DFT results

Compound  Space group  System  Method  Remark  Result
CaPd₂Sn  No. 33  (100) slab, t_film = 11.2 Å  LDA  doubtful: it includes the strain energy of another functional's geometry  surface energy 1.22 J/m2
rutile SnO₂  No. 136  Cr_Sn center, 1 of 8 replaced  PBEsol+U  -  M_tot per cell 2 μ_B; largest on-site spin moment 2.217 μ_B
RhNiCu₄  No. 123  (110) slab, t_film = 7.3 Å  PBEsol  -  E_vac − E_F 4.91 eV
CaCuO₂  No. 63  neutral v_Cu center, 32-atom host supercell  r2SCAN  -  mean outward NN displacement Δr around the defect 0.148 Å; max. displacement of host atoms 0.186 Å